crystal & symmetry & case & method & result & experimental value \\
\hline
Al$_{2}$ScLaO$_{6}$ & P$\bar{3}$m1 & - & hybrid DFT (HSE06) & calculated lowest direct band-gap energy E$_{dir}$ 5.440 eV & - \\
Ti4HfCN4 & R3m & -0.75% biaxial strain in the (0001) plane & DFT (PBEsol) & (0001) out-of-plane strain 0.539 % & - \\
rhombohedral In$_{2}$O$_{3}$ & - & +2% equibiaxial strain in (0001), other strain components zero & HSE06@PBE & calculated E$_{g}$ 2.07 eV & unstrained In2O3 (corundum type, R-3c): band gap 3.0 eV (approximate) \\
VRuSi & F-43m & - & DFT (PBE) & average DOS within approximately ±0.2 eV of the Fermi level 1.525 states/eV per atom; Fermi velocity averaged over the Fermi surface 2.240 10⁵ m/s & - \\